DFT results

We ran rVV10 on tantalum tungsten molybdenum sulfide (TaWMo2S8) (P3m1) and found that its average DOS within approximately ±0.4 eV of the Fermi level is 0.193 states/eV per atom, its GH is 33.50 GPa, its E_Hill is 84.24 GPa, its elastic modulus C11 is 204.2 GPa, its elastic modulus C12 is 58.21 GPa and its elastic modulus C13 is 12.03 GPa.

We ran r2SCAN on Ag2InSbSe4 (F222) and found that its average DOS within approximately ±0.4 eV of the Fermi level is 0.238 states/eV per atom.

We ran r2SCAN on NbMoSiC3 (P3m1) (P3m1 order with 21% unlike pairs) (remark: doubtful: a label or description may not fit the structure that was computed) and found that its average DOS within approximately ±0.4 eV of the Fermi level is 0.456 states/eV per atom and its E − E(P3m1 order, 14% unlike pairs) is 3.144 meV atom⁻¹.

We ran r2SCAN on tin lead silicide (Sn2Pb11Si) (R3m) and found that its average DOS within approximately ±0.4 eV of the Fermi level is 0.253 states/eV per atom.

When La2AsSe (Fmmm) is calculated with HSE06, the average DOS within approximately ±0.4 eV of the Fermi level is 0.336 states/eV per atom.

We ran r2SCAN on hafnium nickel germanide (Hf8NiGe3) (P422) (sheared by +3% between the [100] and [001] axes) and found that its average DOS within approximately ±0.4 eV of the Fermi level is 0.741 states/eV per atom, its strain-induced change in total energy is 4.262 meV atom⁻¹ and its shearing stress is 2.479 GPa.

When ordered Pt2CuIn0.5Ga0.5 (P4/mmm) is calculated with BEEF-vdW, the average DOS within approximately ±0.4 eV of the Fermi level is 0.312 states/eV per atom.

We ran MGGAC on the Ni-Au-In compound Ni2AuIn (P4/mmm) and found that its average DOS within approximately ±0.4 eV of the Fermi level is 0.509 states/eV per atom.